First-principles data

According to HSE06 hybrid DFT, Al substituting for Hg (site 1 of 3) in MgCd3Hg3S7 (space group P1) (1 in 6) has a calculated max. energy gap near EF of 1.538 eV and a calculated energy of the lowest unoccupied state relative to the highest occupied state of 0.000 eV.